According to PBEsol, Sr₂LiSi (Amm2, No. 38) has an isotropic Poisson ratio (VRH) of 0.275, a polycrystalline P-wave velocity of 3.928 km s⁻¹, a shear sound speed (polycrystalline) of 2.188 km s⁻¹ and a Debye temperature from elastic wave velocities of 232.5 K.

According to PBEsol, Cs₂SrHgCl₆ (Fm3̄m, No. 225) has an isotropic Poisson ratio (VRH) of 0.358, a polycrystalline P-wave velocity of 3.169 km s⁻¹, a shear sound speed (polycrystalline) of 1.491 km s⁻¹ and a Debye temperature from elastic wave velocities of 157.0 K.

At the PBEsol level, CsK₂P (Fm3̄m, No. 225) shows an isotropic Poisson ratio (VRH) of 0.283, a polycrystalline P-wave velocity of 3.068 km s⁻¹, a shear sound speed (polycrystalline) of 1.689 km s⁻¹ and a Debye temperature from elastic wave velocities of 175.4 K.

At the PBEsol level, Zn₂FeH₆ (Fm3̄m, No. 225) shows an isotropic Poisson ratio (VRH) of 0.357, a polycrystalline P-wave velocity of 5.337 km s⁻¹, a shear sound speed (polycrystalline) of 2.515 km s⁻¹ and a Debye temperature from elastic wave velocities of 451.0 K.